[r²SCAN+D3(BJ)] monoclinic CdClI in P2_1/m, 2D sheet, 3-layer: E_vac − E_CBM = 3.5 eV
[DFT-PBEsol] Cl2Co2O3Te, N substitutional on O (site 2 of 2) in a sheet, sublattice concentration 1/12 (remark: doubtful): E_vac − E_CBM = 5.8 eV
[r²SCAN+rVV10] monoclinic LaO3Sc(001) surface in P2_1/m, film thickness 19.2 Å: E_vac − E_CBM = 1.6 eV
[hybrid DFT (HSE06)] rhombohedral InSe2Y(11-20) surface in R3m, film thickness 6.1 Å: E_vac − E_CBM = 2.6 eV
[DFT (r2SCAN)] EuVO4, (001) film, about 11 Å thick: E_vac − E_CBM = 7.0 eV
[DFT (r2SCAN)] trigonal LiRhS2(10-10) surface in P-3m1, film thickness 9.3 Å: E_vac − E_CBM = 5.3 eV
[DFT (r2SCAN)] WSTe in Imm2, sheet, 1 layer: E_vac − E_CBM = 3.8 eV
[DFT (LDA)] monoclinic GaIn3Se3Te in Pm, 2D sheet, 2-layer (remark: doubtful): E_vac − E_CBM = 4.5 eV
[r²SCAN+D3(BJ)] orthorhombic Hf2SSe3 in Pmn2_1, 2D sheet, layer count 1: E_vac − E_CBM = 5.0 eV
[DFT (r2SCAN)] CuGeO3, neutral Ge vacancy in a sheet, 30-atom cell (remark: not the ground state; doubtful): E_vac − E_CBM = 6.5 eV
[DFT (r2SCAN)] rhombohedral Hg3Te4Zn(11-20) surface in R3m, film thickness 4.5 Å: E_vac − E_CBM = 3.6 eV
[rVV10] alpha-ClNZr, 2D sheet, 2-layer: E_vac − E_CBM = 4.7 eV
[HISS] trigonal As2CoO6(11-20) surface in P-31m, film thickness 9.6 Å (remark: not the ground state): E_vac − E_CBM = 4.6 eV
[DFT (r2SCAN)] monoclinic Cu3F2O2(010) surface in P2_1/c, film thickness 6.0 Å: E_vac − E_CBM = 5.1 eV
[SCAN+rVV10] orthorhombic CCsNSe(100) surface in Pnma, film thickness 12.1 Å: E_vac − E_CBM = 1.3 eV
[DFT-PBEsol] rhombohedral AsB5P2Sb2(11-20) surface in R3m, film thickness 6.9 Å: E_vac − E_CBM = 4.8 eV
[HISS] orthorhombic AsLi2NaO4(010) surface in Pmn2_1, film thickness 10.4 Å: E_vac − E_CBM = 1.3 eV
[r²SCAN+rVV10] Hf2S10SnTi2, 2D sheet: E_vac − E_CBM = 5.7 eV
[r²SCAN+rVV10] monoclinic S7Se3Sn3Zr2 in Cm, 2D sheet, 2-layer: E_vac − E_CBM = 5.4 eV
[DFT (r2SCAN)] orthorhombic Ca2Cl5Rb(100) surface in Immm, film thickness 8.4 Å: E_vac − E_CBM = 1.7 eV
[mBEEF] Cu2TeCl6 in R-3, sheet, 1 layer: E_vac − E_CBM = 4.4 eV
[DFT (r2SCAN)] trigonal Ag2Cr2Se6Ti(10-10) surface in P-31m, film thickness 10.8 Å: E_vac − E_CBM = 5.1 eV
[DFT (LDA)] orthorhombic NiRb2Sb2(100) surface in Cmcm, film thickness 14.7 Å: E_vac − E_CBM = 2.8 eV
[DFT (r2SCAN)] orthorhombic Pb2SeTe(100) surface in Pmn2_1, film thickness 9.1 Å: E_vac − E_CBM = 3.7 eV
[DFT (r2SCAN)] tetragonal B2C2Sr(100) surface in P4/mbm, film thickness 5.4 Å: E_vac − E_CBM = 2.6 eV
[DFT (LDA)] MgO6Sn4Zn, neutral Mg antisite on the Sn site (site 3 of 4) in a sheet, periodic cell with 36 atoms (remark: doubtful): E_vac − E_CBM = 2.5 eV
[DFT-PBEsol] Li6UO6 in R-3m, (10-11) surface, 10.3 Å film: E_vac − E_CBM = 2.5 eV
[DFT (r2SCAN)] rhombohedral F3Ga(10-10) surface, film thickness 4.3 Å (remark: doubtful: the cells may differ in a second way, such as a distortion that only some of them made, so their differences needn't come from the stated change): E_vac − E_CBM = 4.8 eV
[optB88-vdW] monoclinic AsP in P2/m, 2D sheet, 2-layer: E_vac − E_CBM = 4.2 eV
[HSEsol+SOC] orthorhombic CdS(010) surface in Pmmn, film thickness 6.4 Å: E_vac − E_CBM = 3.9 eV; vs experiment: CdS (P63mc): electron affinity 4.5 eV (n-type)
[DFT-PBEsol] rhombohedral Al3In2P4Sb(11-20) surface in R3m, film thickness 8.2 Å: E_vac − E_CBM = 4.2 eV
[DFT (LDA)] HfTeSe4 in P2/m, sheet, 4 layers: E_vac − E_CBM = 5.0 eV